First-principles data

Within SCAN+rVV10, Cu2ZnSiSe4 (Pmn21) (+2% biaxial strain in the (010) plane, other dimensions held) is found to have a theoretical VBM–CBM gap of 0.65 eV. As measured, unstrained Cu2ZnSiSe4 (wurtz-stannite, Pmn21) has a band gap of 2.2 eV (indirect, E parallel to c, extrapolated to 0 K).